Simulation summary

Calculations on the antimony–hafnium neutral-atom pair in isolation (lowest electronic state found, relative to the separate atoms) with scalar-relativistic Hartree-Fock (remark: not checked against measurements; lacks spin-orbit coupling, which matters here) yield an interatomic potential at 1.8 Å of 12.69 eV, an interatomic potential at 2 Å of 5.139 eV, an interatomic potential at 2.2 Å of 1.686 eV and an interatomic potential at 2.4 Å of 0.387 eV.
With scalar-relativistic PBE0, we obtain for the bromine–palladium neutral-atom pair in isolation (lowest electronic state found, relative to the separate atoms) (remark: not checked against measurements) an interatomic potential at 1.3 Å of 42.82 eV, an interatomic potential at 1.4 Å of 26.32 eV, an interatomic potential at 1.5 Å of 15.72 eV, an interatomic potential at 1.6 Å of 8.859 eV, an interatomic potential at 1.8 Å of 1.579 eV and an interatomic potential at 2 Å of -1.365 eV.
Calculations on the scandium–indium neutral-atom pair in isolation (lowest electronic state found, relative to the separate atoms) with scalar-relativistic ωB97M-V (remark: not checked against measurements) yield an interatomic potential at 2.2 Å of 1.302 eV, an interatomic potential at 2.4 Å of 0.108 eV and an interatomic potential at 2.6 Å of -0.412 eV.
Calculations on the sulfur–silver neutral-atom pair in isolation (lowest electronic state found, relative to the separate atoms) with scalar-relativistic PBE0 (remark: not checked against measurements) yield an interatomic potential at 0.25 Å of 8051.7 eV, an interatomic potential at 0.3 Å of 5352.0 eV, an interatomic potential at 0.35 Å of 3712.7 eV, an interatomic potential at 0.4 Å of 2595.4 eV, an interatomic potential at 0.45 Å of 1861.1 eV and an interatomic potential at 0.5 Å of 1371.0 eV.
With scalar-relativistic CCSD(T), we obtain for the sodium–xenon neutral-atom pair in isolation (lowest electronic state found, relative to the separate atoms) (remark: not checked against measurements; the basis may hold a barely bound electron too tightly) an interatomic potential at 0.35 Å of 3002.1 eV.
With scalar-relativistic CCSD(T), we obtain for the rubidium–tellurium neutral-atom pair in isolation (lowest electronic state found, relative to the separate atoms) (remark: not checked against measurements) an interatomic potential at 1.5 Å of 39.28 eV, an interatomic potential at 1.6 Å of 27.52 eV, an interatomic potential at 1.8 Å of 13.73 eV, an interatomic potential at 2 Å of 6.531 eV, an interatomic potential at 2.2 Å of 2.479 eV and an interatomic potential at 2.4 Å of 0.234 eV.
Calculations on the carbon–nickel neutral-atom pair in isolation (lowest electronic state found, relative to the separate atoms) with scalar-relativistic CCSD(T) (remark: not checked against measurements) yield an interatomic potential at 0.8 Å of 50.85 eV, an interatomic potential at 0.9 Å of 27.83 eV, an interatomic potential at 1 Å of 14.51 eV, an interatomic potential at 1.1 Å of 6.571 eV, an interatomic potential at 1.2 Å of 1.656 eV and an interatomic potential at 1.3 Å of -1.322 eV.
Calculations on the nitrogen–sulfur neutral-atom pair in isolation (lowest electronic state found, relative to the separate atoms) with scalar-relativistic MP2 (remark: not checked against measurements) yield an interatomic potential at 0.35 Å of 786.3 eV, an interatomic potential at 0.4 Å of 558.2 eV, an interatomic potential at 0.45 Å of 408.9 eV, an interatomic potential at 0.5 Å of 308.6 eV, an interatomic potential at 0.6 Å of 189.4 eV and an interatomic potential at 0.7 Å of 118.1 eV.
With scalar-relativistic r2SCAN, we obtain for the chlorine–yttrium neutral-atom pair in isolation (lowest electronic state found, relative to the separate atoms) (remark: not checked against measurements) an interatomic potential at 0.5 Å of 1249.2 eV, an interatomic potential at 0.6 Å of 715.6 eV, an interatomic potential at 0.7 Å of 447.0 eV, an interatomic potential at 0.8 Å of 292.2 eV, an interatomic potential at 0.9 Å of 192.6 eV and an interatomic potential at 1 Å of 126.1 eV.
With scalar-relativistic LDA, we obtain for an isolated pair of neutral Rb and Bi atoms (lowest electronic state found, relative to the separate atoms) (remark: not checked against measurements) an interatomic potential at 0.35 Å of 10414.1 eV, an interatomic potential at 0.4 Å of 7188.4 eV, an interatomic potential at 0.45 Å of 5053.0 eV, an interatomic potential at 0.5 Å of 3613.6 eV, an interatomic potential at 0.6 Å of 1985.8 eV and an interatomic potential at 0.7 Å of 1172.9 eV.
With scalar-relativistic LDA, we obtain for the ruthenium–mercury neutral-atom pair in isolation (lowest electronic state found, relative to the separate atoms) (remark: not checked against measurements) an interatomic potential at 0.4 Å of 7925.3 eV, an interatomic potential at 0.45 Å of 5515.0 eV, an interatomic potential at 0.5 Å of 3941.4 eV, an interatomic potential at 0.6 Å of 2165.0 eV, an interatomic potential at 0.7 Å of 1250.8 eV and an interatomic potential at 0.8 Å of 734.1 eV.
Calculations on the beryllium–antimony neutral-atom pair in isolation (lowest electronic state found, relative to the separate atoms) with scalar-relativistic Hartree-Fock (remark: not checked against measurements) yield an interatomic potential at 0.125 Å of 9324.5 eV, an interatomic potential at 0.15 Å of 6809.1 eV, an interatomic potential at 0.2 Å of 4039.5 eV, an interatomic potential at 0.25 Å of 2559.8 eV, an interatomic potential at 0.3 Å of 1690.5 eV and an interatomic potential at 0.35 Å of 1164.6 eV.
With scalar-relativistic LDA, we obtain for an isolated pair of neutral Na and La atoms (lowest electronic state found, relative to the separate atoms) (remark: not checked against measurements) an interatomic potential at 1.8 Å of 6.112 eV, an interatomic potential at 2 Å of 2.783 eV, an interatomic potential at 2.2 Å of 1.147 eV, an interatomic potential at 2.4 Å of 0.278 eV, an interatomic potential at 2.6 Å of -0.219 eV and an interatomic potential at 2.8 Å of -0.495 eV.
With scalar-relativistic PBE0, we obtain for an isolated pair of neutral Fe and Pb atoms (lowest electronic state found, relative to the separate atoms) (remark: not checked against measurements; lacks spin-orbit coupling, which matters here) an interatomic potential at 1.6 Å of 14.42 eV, an interatomic potential at 1.8 Å of 5.165 eV, an interatomic potential at 2 Å of 0.927 eV, an interatomic potential at 2.2 Å of -0.832 eV and an interatomic potential at 2.4 Å of -1.466 eV.
Calculations on the chromium–lutetium neutral-atom pair in isolation (lowest electronic state found, relative to the separate atoms) with scalar-relativistic PBE0 (remark: not checked against measurements) yield an interatomic potential at 1.3 Å of 28.21 eV, an interatomic potential at 1.4 Å of 17.44 eV, an interatomic potential at 1.5 Å of 10.65 eV, an interatomic potential at 1.6 Å of 6.394 eV, an interatomic potential at 1.8 Å of 2.397 eV and an interatomic potential at 2 Å of 1.006 eV.
With scalar-relativistic MP2, we obtain for the copper–platinum neutral-atom pair in isolation (lowest electronic state found, relative to the separate atoms) (remark: not checked against measurements) an interatomic potential at 0.9 Å of 267.3 eV.
Calculations on an isolated pair of neutral Li and Ca atoms (lowest electronic state found, relative to the separate atoms) with scalar-relativistic CCSD(T) (remark: not checked against measurements) yield an interatomic potential at 1.3 Å of 9.423 eV, an interatomic potential at 1.4 Å of 7.134 eV, an interatomic potential at 1.5 Å of 5.588 eV, an interatomic potential at 1.6 Å of 4.500 eV, an interatomic potential at 1.8 Å of 3.053 eV and an interatomic potential at 2 Å of 2.082 eV.
Calculations on the carbon–scandium neutral-atom pair in isolation (lowest electronic state found, relative to the separate atoms) with scalar-relativistic ωB97M-V (remark: not checked against measurements) yield an interatomic potential at 0.1 Å of 9324.2 eV, an interatomic potential at 0.125 Å of 6553.5 eV, an interatomic potential at 0.15 Å of 4842.5 eV, an interatomic potential at 0.2 Å of 2872.3 eV, an interatomic potential at 0.25 Å of 1811.4 eV and an interatomic potential at 0.3 Å of 1198.1 eV.
With scalar-relativistic PBE0, we obtain for the magnesium–chromium neutral-atom pair in isolation (lowest electronic state found, relative to the separate atoms) (remark: not checked against measurements) an interatomic potential at 1 Å of 64.21 eV, an interatomic potential at 1.1 Å of 42.08 eV, an interatomic potential at 1.2 Å of 28.12 eV, an interatomic potential at 1.3 Å of 19.41 eV, an interatomic potential at 1.4 Å of 13.64 eV and an interatomic potential at 1.5 Å of 9.747 eV.
Calculations on the molybdenum–lead neutral-atom pair in isolation (lowest electronic state found, relative to the separate atoms) with scalar-relativistic MP2 (remark: not checked against measurements) yield an interatomic potential at 0.5 Å of 3936.3 eV, an interatomic potential at 0.6 Å of 2177.4 eV, an interatomic potential at 0.7 Å of 1272.4 eV, an interatomic potential at 0.8 Å of 756.9 eV, an interatomic potential at 0.9 Å of 462.4 eV and an interatomic potential at 1 Å of 292.2 eV.
With scalar-relativistic CCSD(T), we obtain for the copper–molybdenum neutral-atom pair in isolation (lowest electronic state found, relative to the separate atoms) (remark: not checked against measurements) an interatomic potential at 2.2 Å of -1.166 eV.
Calculations on an isolated pair of neutral O and Rh atoms (lowest electronic state found, relative to the separate atoms) with scalar-relativistic Hartree-Fock (remark: not checked against measurements) yield an interatomic potential at 0.15 Å of 11756.6 eV, an interatomic potential at 0.2 Å of 6871.0 eV, an interatomic potential at 0.25 Å of 4281.4 eV, an interatomic potential at 0.3 Å of 2787.6 eV, an interatomic potential at 0.35 Å of 1896.3 eV and an interatomic potential at 0.4 Å of 1343.0 eV.
Calculations on the niobium–gold neutral-atom pair in isolation (lowest electronic state found, relative to the separate atoms) with scalar-relativistic LDA (remark: not checked against measurements) yield an interatomic potential at 0.8 Å of 687.6 eV, an interatomic potential at 0.9 Å of 412.0 eV, an interatomic potential at 1 Å of 251.3 eV, an interatomic potential at 1.1 Å of 155.7 eV, an interatomic potential at 1.2 Å of 97.34 eV and an interatomic potential at 1.3 Å of 61.02 eV.
With scalar-relativistic CCSD(T), we obtain for the beryllium–sulfur neutral-atom pair in isolation (lowest electronic state found, relative to the separate atoms) (remark: not checked against measurements) an interatomic potential at 1.4 Å of -0.465 eV and an interatomic potential at 1.5 Å of -2.004 eV.